DFT results

| formula | symmetry | case | theory | remark | result |
|---|---|---|---|---|---|
| CdCoOS | - | (100) slab, around 11 Å in thickness, indices relative to the ordered structure's axes, outermost Cd exchanged for Pb | HSE | doubtful: the cells may differ in a second way, such as a distortion that only some of them made, so their differences needn't come from the stated change | calculated E_g 1.04 eV |
| Ti3Ru2 | P4/mmm | (101) surface, 11.9 Å film | rMS-RPBEl | - | electronic DOS in a window of about ±0.2 eV centered on the Fermi energy 0.717 states/eV per atom |